In experiments on Ag (Fm-3m), the mean surface energy is 1.12 J/m² (at the melting point). r2SCAN+SOC predicts that the (311) surface of Ag (Fm-3m) (15.9 Å film) (remark: doubtful: it includes the strain energy of another functional's geometry) has a specific surface energy of 1.1 J/m².
r2SCAN+rVV10 predicts that a D1a WNi4(101) slab (film thickness 9.0 Å) has a specific surface energy of 3.5 J/m².
r²SCAN predicts that the (100) surface of Mg2LaPd2 (I4/mmm) (6.2 Å film) has a specific surface energy of 1.0 J/m².
r2SCAN+SOC gives a BaSrF2(11-20) slab (R-3m) (film thickness 4.4 Å) a specific surface energy of 0.4 J/m².
SevenNet-l3i5+D3(BJ) (machine-learned potential) predicts that an AgBi2O3F(010) slab (P2_1/m) (film thickness 3.5 Å) has a specific surface energy of 0.5 J/m².
HSE06 gives a WCrFeAl(110) slab (F-43m) (film thickness 4.1 Å) (remark: doubtful: it includes the strain energy of another functional's geometry) a specific surface energy of 1.7 J/m².
r2SCAN+SOC predicts that a LaGa2Al4(100) slab (Cmmm) (film thickness 8.5 Å) has a specific surface energy of 0.9 J/m².
PET-OMAD-S (machine-learned potential) gives a 2H-CuAlO2(10-10) slab (P6_3/mmc) (film thickness 12.3 Å) a specific surface energy of 1.0 J/m².
r²SCAN predicts that a V4Cr(10-11) slab (R-3m) (film thickness 13.8 Å) has a specific surface energy of 3.1 J/m².
HISS predicts that the (10-11) surface of HfTi6Sn4 (R-3m) (14.3 Å film) (remark: doubtful: it includes the strain energy of another functional's geometry) has a specific surface energy of 1.8 J/m².
PBEsol gives a Sc5AsSe5(100) slab (C2/m) (film thickness 11.4 Å) a specific surface energy of 1.3 J/m².
LDA gives a Zr2B(11-20) slab (R3m) (film thickness 9.5 Å) (remark: doubtful: it includes the strain energy of another functional's geometry) a specific surface energy of 2.3 J/m².
HISS gives an InAu2Sb(110) slab (P4/mmm) (film thickness 11.2 Å) (remark: doubtful: it includes the strain energy of another functional's geometry) a specific surface energy of 0.4 J/m².
PBEsol gives a Rb4KH5(11-20) slab (R-3m) (film thickness 8.3 Å) a specific surface energy of 0.3 J/m².
MS-B86bl gives a FrPbCO3F(11-20) slab (P-6m2) (film thickness 13.5 Å) (remark: doubtful: it includes the strain energy of another functional's geometry) a specific surface energy of 0.1 J/m².
GAM gives the (10-10) surface of Sc3CoIn (P63/mmc) (17.7 Å film) (remark: doubtful: it includes the strain energy of another functional's geometry) a specific surface energy of 1.2 J/m².
optB88-vdW gives a L1₂-ordered Pt3Ag(311) slab (film thickness 7.1 Å) (remark: doubtful: it includes the strain energy of another functional's geometry) a specific surface energy of 2.0 J/m².
rigid-ion Morse (force field) gives the (010) surface of Mg2GeSiO6 (P21/c) (7.6 Å film) a specific surface energy of 1.9 J/m².
HSEsol predicts that a CrZrTaC3(010) slab (Imm2) (film thickness 8.9 Å) (remark: doubtful: it includes the strain energy of another functional's geometry) has a specific surface energy of 1.8 J/m².
r2SCAN+D4 gives an AlSiO3(10-10) slab (P-31m) (film thickness 16.4 Å) a specific surface energy of 1.7 J/m².
PBEsol gives a BaAu2Al3(110) slab (C2/m) (film thickness 12.5 Å) a specific surface energy of 1.0 J/m².
PBEsol predicts that a Ru4Rh3(0001) slab (P6_3/m) (film thickness 8.5 Å) has a specific surface energy of 2.8 J/m².
PBEsol predicts that an Ag2CuAl2(010) slab (Imm2) (film thickness 5.6 Å) has a specific surface energy of 1.4 J/m².
r²SCAN predicts that the (010) surface of V3Mo3Al (P-1) (11.3 Å film) has a specific surface energy of 2.7 J/m².